Simulation summary

We ran SevenNet-0 (machine-learned potential) on TaW2MoP4 (Pmm2) (+2% uniaxial strain along [100]) and found that its strain-induced change in total energy is 2.165 meV atom⁻¹ and its uniaxial stress σ (positive in tension) is 2.306 GPa.

When Co3Pd2Ni3 (Pm) (-1% biaxial strain in the (001) plane) is calculated with EAM (force field), the strain-induced change in total energy is 2.441 meV atom⁻¹ and the mean in-plane normal stress in the tension-positive convention is -3.300 GPa.